{"compound": "Li2PtH2", "space_group": "Immm", "method": "r2SCAN", "theoretical density [g/cc]": 7.12, "E_hull (compound itself excluded from the hull) [meV per atom]": -29, "cohesive energy [eV/atom]": 3.25, "D(EF) [per eV per atom]": 0.07}
{"compound": "Ba3SiO3", "space_group": "Cmce", "method": "DD-r²SCANH with spin-orbit coupling", "calculated electronic band gap [eV]": 1.70}
{"compound": "Li4Si3O8", "space_group": "I-4", "method": "r2SCAN", "calculated smallest direct band-gap energy Eg,dir [eV]": 6.11}
{"compound": "W2Co21B6", "space_group": "Fm-3m", "method": "r2SCAN", "formation energy per atom [eV/atom]": -0.13}
{"compound": "Ba2P7Te", "space_group": "C2/m", "method": "HSE06", "calculated smallest direct band-gap energy Eg,dir [eV]": 1.90}
{"compound": "RhNb3Se6", "space_group": "P6322", "method": "r2SCAN", "cell volume per atom [Å³/atom]": 19.9}
{"compound": "Cs2Li4Mo3O12", "space_group": "P1", "system": "compare: elements", "method": "LDA", "V_LDA [Å³/atom]": 17.65, "LDA-calculated formation enthalpy ΔHf at 0 K [eV/atom]": -2.360}
{"compound": "KCrO2", "space_group": "P63/mmc", "method": "r²SCAN+rVV10", "magnetic moment per atom [μB per atom]": 0.00}